r²SCAN+rVV10 gives the polar orthorhombic Pca2_1 phase of HfO₂ with 12.5% of its cations replaced by Y plane by plane in adjacent planes normal to its a axis and 3.12% of its O sites vacant for charge compensation (relaxed lattice, Hf₂₈Y₄O₆₂ simulation cell) (remark: not checked against measurements) a ⟨ε_∞⟩ of 4.59.

DFT (PBEsol) gives (Y,Gd):ZrO₂, tetragonal P42/nmc, 6.25% Y plus 6.25% Gd cation-site substitution with compensating vacancies on 3.12% of O sites (unstressed, disorder represented by a single Zr₂₈Y₂Gd₂O₆₂ quasirandom cell) (remark: not checked against measurements) a ⟨ε_∞⟩ of 5.40.

r²SCAN+rVV10 predicts that Pca2_1 ZrO₂:(Al,Gd) with 6.25% Al and 6.25% Gd on the cation sublattice and 3.12% charge-compensating V_O on the O sublattice (unstressed, disorder represented by a single Zr₂₈Al₂Gd₂O₆₂ quasirandom cell) (remark: not checked against measurements; a more distorted form of the stress-free polar phase is lower) has a ⟨ε_∞⟩ of 4.85.

HSE06 hybrid DFT predicts that Ga- and Nb-codoped o-ZrO₂ (Pca2₁), Ga at 6.25% and Nb at 6.25% of the cation sublattice (unstressed, disorder represented by a single Zr₂₈Ga₂Nb₂O₆₄ quasirandom cell) (remark: not checked against measurements) has a ⟨ε_∞⟩ of 4.71.